First-principles data

rhombohedral KRbSn₂O₃ (space group R3̄m, #166) was studied in DFT-r2SCAN (remark: doubtful: the cell and its end members may not have kept one structure), where its E_mix (ref. Rb₂Sn₂O₃ and K₂Sn₂O₃, both R3̄m) equals 1.666 meV/atom.